Computed values

Calculations on SiH₂Cl₂/C54-TiSi₂(001), clean surface (non-dissociative adsorption, θ = 0.64 nm⁻²) with optB88-vdW (remark: the thin slab distorts; the surface is metastable, as it has a lower form; at best metastable, as a reacted form is lower in r2SCAN+rVV10) yield a length of the shortest adsorbate-to-surface Si-Ti bond of 2.58 Å.